Calculated properties

Al3InPd2 (space group Fmm2, orthorhombic), (100) in-plane biaxial strain of +1% by DFT-PBEsol => lattice constant a 5.338 Å, cell parameter along the b axis 8.976 Å, cell parameter along the c axis 8.561 Å, calculated density 6.616 g cm⁻³, mean distance to the closest neighbouring atom 2.644 Å, shortest Pd–neighbor distance in the first coordination shell 2.607 Å
Cu2InAlO4 (space group P-3m1) by SCAN => theoretical min. direct gap 1.805 eV
MoCo6Ba4O16 (space group Fmm2, orthorhombic) by DFT-r2SCAN => magnetic moment 0.00 μB per atom
Sc2InN3 (space group P-3m1, trigonal) by PBE+rVV10L => theoretical min. direct gap 2.092 eV
NiO (space group R-3m) by DFT-PBEsol => highest spin magnetic moment among all atomic sites 1.263 Bohr magnetons; vs measured: ordered moment = 1.8 μB (NaCl type, rhombohedrally distorted, for Ni)
WGeSiO6 (space group P2, monoclinic) by DFT-r2SCAN => theoretical min. direct gap 3.079 eV
NbBiBa2O6 (space group P4/mmm, tetragonal) by DFT-PBE => lattice constant a 4.325 Å, cell parameter along the c axis 8.646 Å, calculated density 6.904 g cm⁻³, mean distance to the closest neighbouring atom 2.267 Å
MoW3Se8 (space group Pmm2, orthorhombic), uniaxial [010] strain of -3% by PBE+D3(BJ) => largest W–ligand distance in the first coordination shell 2.533 Å, average Poisson strain 0.223 %
YGaN2 (space group P3m1) by DFT-PBEsol => polycrystalline shear modulus in the Voigt-Reuss-Hill approximation 37.31 GPa, polycrystalline Young's modulus (Hill) 102.1 GPa, elastic stiffness c11 186.7 GPa, elastic stiffness c12 90.47 GPa, elastic stiffness c13 105.9 GPa
Sn7Si (space group P3m1, trigonal) by DFT-r2SCAN => lattice constant a 4.540 Å, cell parameter along the c axis 14.90 Å, calculated density 5.361 g cm⁻³, mean distance to the closest neighbouring atom 2.753 Å, shortest Si–neighbor distance in the first coordination shell 2.630 Å, largest Si–ligand distance in the first coordination shell 2.727 Å
Cu2InGaSe4 (space group C2) by DFT-PBE => average volume per atom 24.1 Å³/atom
Ga2PAs (space group P3m1, trigonal) by r²SCAN+D3(BJ) => m_h* (harmonic average over directions) 0.189 mₑ